DFT results

| compound | symmetry | method | shear modulus [GPa] | Young's modulus [GPa] |
|---|---|---|---|---|
| rhombohedral ThMo$_6$As$_2$Te$_6$ | R$\bar{3}$ | r2SCAN | 38 | 99 |
| Rb2MgO2 | Ibam | r2SCAN+rVV10 | 14 | 39 |
| cubic LiY$_6$Mg$_{22}$ | Fm$\bar{3}$m | r2SCAN | 27 | 67 |
| Ag4Mg8ZnAl3Te16 | Pm | r2SCAN | 11 | 31 |